Simulation summary

With PBEsol, we obtain for beta-Ge₃N₄ (uniaxial strain ε = -2.25% along [11̄00]) a longitudinal stress in uniaxial tension (+) or compression (−) of -4.553 GPa.
Calculations on MnGa4 (Im-3m) (+2.4% biaxial strain in the (001) plane) with PET-OMat-S (machine-learned potential) yield a V/N of 18.2 Å³ per atom.
With PBEsol, we obtain for ZrMoC2 (P4/mmm) a DOS within ~0.2 eV of EF of 0.416 states/eV per atom and an average vF of 6.362 10⁵ m/s.
Calculations on YCrGe₃ (P6₃/mmc, no. 194) (moments aligned ferromagnetically) with optB88-vdW (remark: doubtful: it includes the strain energy of another functional's geometry) yield an E_form of -0.34 eV per atom.
Calculations on Rb₂KMn₃F₉ (P6₃/mmc, no. 194) with PBE+U yield a max. atomic spin moment ms of 4.660 Bohr magnetons.
With PBEsol, we obtain for Y₃Sc₃InN₇ (R3m, no. 160) a calculated energy gap of 0.34 eV.
Calculations on TaWSe₃Te (P3m1, no. 156) with LDA yield a DOS within ~0.2 eV of EF of 0.491 states/eV per atom.
With WC+SOC, we obtain for TiMoCo₆ (P6̄m2, no. 187) a calculated energy gap of 0.00 eV.